Calculations on HfNbGaC [P-6m2, hexagonal] (lattice parameters set to TiNbGaC values) with PET-OMat-S (machine-learned potential) yield a second-order elastic constant C44 of 147.4 GPa, a polycrystalline Poisson's ratio ν (Hill average) of 0.263, a longitudinal wave velocity of the polycrystalline aggregate of 6.000 km s⁻¹, an isotropic aggregate VS of 3.405 km s⁻¹ and an elastic-constant Debye temperature TD of 464.8 K.
With DD-r2SCANH, we obtain for calcium metavanadate [C2/m, monoclinic] (biaxially strained by +1.2% in the (001) plane) a theoretical E_gap of 5.47 eV.
Calculations on CaMn2NbO6 [P1, triclinic] with DFT-PBEsol yield a theoretical E_gap of 0.55 eV.
Calculations on AgAlSiTe4 [I-4, tetragonal] (under uniaxial strain of +0.8% in the [001] direction) with DFT-HSE06 yield a theoretical E_gap of 1.97 eV.
With DFT-HSE06, we obtain for B27 titanium monosilicide (shear strain of +4.5% between the [010] and [001] directions) a D(E) averaged from about 0.2 eV below to about 0.2 eV above EF of 0.197 states/eV per atom, an E(ε) − E(0) of 9.597 meV/atom and a τ of 4.654 GPa.
With DFT-PBEsol, we obtain for Mg3Zn4Te7 [Cm, monoclinic] a theoretical E_gap of 1.60 eV.
With DFT-PBEsol, we obtain for ordered PbSe0.6Te0.4 [R-3m, rhombohedral] a theoretical lowest direct band-gap energy E_dir of 0.372 eV.
Calculations on Sc4SiPS2 [Fmmm, orthorhombic] with DFT-PBEsol yield a cell volume per atom of 18.0 A^3/atom.
With DFT-r2SCAN, we obtain for H4FeO2Br2 [C2/m, monoclinic] a formation energy of -0.98 eV/atom.
With WC, we obtain for FeCSi [C2/m] (no spin) (remark: doubtful: it includes the strain energy of another functional's geometry) an energy difference E − E(FM start) of 19.66 meV per Fe atom.
With DFT-PBEsol, we obtain for Cu2CoI4 [Fmm2, orthorhombic] a largest on-site spin moment of 2.055 Bohr magnetons.
Calculations on V2Ir3Zn [P4/mmm, tetragonal] with DFT (LDA) yield a D(E) averaged from about 0.4 eV below to about 0.4 eV above EF of 0.857 states/eV per atom.
With DFT-PBEsol, we obtain for InAlPAs [Pmm2] (remark: without LO-TO splitting) a highest-frequency Γ mode without LO–TO splitting of 399 cm⁻¹.
Calculations on C2H5N3O3 [Cc, monoclinic] with HSE06+D3(BJ) yield an electron effective mass of 2.05 m_0.
With optB88-vdW, we obtain for SnGeO3 [P2_1/m, monoclinic] a theoretical lowest direct band-gap energy E_dir of 2.174 eV.
With DFT-PBEsol, we obtain for Ir6Pt [C2/m, monoclinic] an elastic-constant Debye temperature TD of 423.6 K.
Calculations on C4H16B5NO11 [P1, triclinic] (biaxially strained by +0.75% in the (001) plane) with HSE06+D3 yield a lattice parameter a of 8.963 Å, a b of 9.437 Å, a c lattice constant of 9.634 Å, a density of 1.491 g cm⁻³, an average nearest-neighbor distance of 1.150 Å and a minimum first-shell coordination distance d_min of B of 1.352 Å.
Calculations on C8H32N4O16P4 [I-4, tetragonal] (under an applied pressure of 4 GPa) with TASK yield an electron effective mass of 1.35 m_0.
With DFT-HSE06, we obtain for ordered Cs1.5K1.5Bi [P3m1, trigonal] a density of 3.716 g cm⁻³, an average nearest-neighbor distance of 3.794 Å, a lattice parameter a of 6.347 Å, a c lattice constant of 11.96 Å and an average distance from the K site to the atoms in its nearest-neighbour shell of 4.037 Å.
With DFT-PBEsol, we obtain for MgCo4Ga3 [R-3m, rhombohedral] a D(E) averaged from about 0.2 eV below to about 0.2 eV above EF of 0.338 states/eV per atom.
Calculations on Sn6GeSi5 [P3m1, trigonal] with DFT-r2SCAN yield a cell volume per atom of 27.4 A^3/atom.
Calculations on infinite-layer YNiO2 with HISS (remark: doubtful) yield a second-order elastic constant C44 of 23.76 GPa, a largest on-site spin moment of 0.971 Bohr magnetons, a polycrystalline Poisson's ratio ν (Hill average) of 0.330, a longitudinal wave velocity of the polycrystalline aggregate of 6.410 km s⁻¹, an isotropic aggregate VS of 3.227 km s⁻¹ and an elastic-constant Debye temperature TD of 476.6 K.
Calculations on ordered Sr0.5Ca0.5Cu2O3 [Pmm2, orthorhombic] with DFT-r2SCAN yield a cell volume per atom of 12.7 A^3/atom.
Calculations on La2Co2NiPt [Pmma] (Pmma order with 100% unlike pairs) with PET-OMat-S (machine-learned potential) yield a relative energy taking the Pmma atomic ordering with 0% unlike-species pairs as zero of -47.47 meV/atom.
Calculations on CuTl5 [P4/mmm, tetragonal] with optB88-vdW yield a D(E) averaged from about 0.2 eV below to about 0.2 eV above EF of 0.522 states/eV per atom.
Calculations on Cr8Al [C2/m, monoclinic] with DFT-PBEsol (remark: doubtful: it relaxed to a cell whose proportions differ from the given one's by over 8%) yield a theoretical E_gap of 0.00 eV.
Calculations on IrRu8 [I4/mmm, tetragonal] with DFT-r2SCAN yield a second-order elastic constant C33 of 537.8 GPa, a second-order elastic constant C44 of 275.4 GPa, a polycrystalline Poisson's ratio ν (Hill average) of 0.237, a longitudinal wave velocity of the polycrystalline aggregate of 6.801 km s⁻¹, an isotropic aggregate VS of 3.992 km s⁻¹ and an elastic-constant Debye temperature TD of 551.7 K.
With DFT-HSE06, we obtain for ordered YSc0.5In0.5N2 [Fmmm, orthorhombic] a theoretical E_gap of 1.88 eV.
With DFT-PBEsol, we obtain for BaSn6 [Cmcm, orthorhombic] a D(E) averaged from about 0.4 eV below to about 0.4 eV above EF of 0.350 states/eV per atom.
In the lab, unstrained CdGeP2 (chalcopyrite, I-42d) shows a refractive index of 3.15 (at 10600 nm). Calculations on chalcopyrite cadmium germanium phosphide [I-42d, tetragonal] (biaxially strained by +2.4% in the (110) plane) with DFT-PBEsol yield a strong-absorption onset (α = 10 μm⁻¹) of 1.595 eV, a reflectance at 589 nm of 43.12 %, a refractive index at 589 nm of 3.941, a k (589 nm) of 1.817, a refractive index at 193 nm of 1.242 and a k (193 nm) of 2.474.
Calculations on LaNiBi [P6_3/mmc, hexagonal] with DFT-HSE06 yield a D(E) averaged from about 0.2 eV below to about 0.2 eV above EF of 0.271 states/eV per atom.
Calculations on Ti2NiAl3 [R-3m, rhombohedral] with DFT-HSE06 yield a bulk modulus B of 139 GPa.